Calculated properties

Task: estimate the HSE06 result for the point defect Mo_{V} in strontium vanadate fluorapatite (Sr5V3O12F).
Answer: (+/0) level relative to the valence band maximum 4.29 eV, (+/0) level's depth below the conduction band minimum 1.37 eV, (0/−) level relative to the valence band maximum 5.39 eV and (0/−) level's depth below the conduction band minimum 0.27 eV

Task: estimate the r2SCAN result for the Pd4S(101) surface in P-42_1c, no. 114 (top layer half a layer of Pd, then Pd and 2 S).
Answer: vacuum work function 4.93 eV

Q: What does r²SCAN+rVV10 with HSE06 band edges give for the point defect Va_{Al} in AgZn2AlTe4 in I-42m, no. 121 (in the growth that favours it most) (remark: further charges may be stable)?
A: The formation energy for EF in the middle of the band gap is 1.11 eV.

Task: estimate the r2SCAN result for a disordered solid solution of Zr3.75Sc1.25Sn3 in P6_3/mcm, no. 193.
Answer: atomic volume 22.9 Å³/atom